Calculated properties

Formula  Case  Method  Remark  Energy barrier from the adsorbed state [eV]  Overall energy barrier, desorption included (largest energy rise from any state to any later state) [eV]
α-cristobalite SiO2(101) with 4.9 F per nm²  ligand transfer F* + Al(CH3)2(OCH3) → OCH3* + AlF(CH3)2, which hands OCH3 to a top Si atom (originally bonded to 3 O and 1 F), 1.63 nm² cell  r2SCAN+rVV10  this method missed its lab check on barriers; no saddle was found  0.95  0.95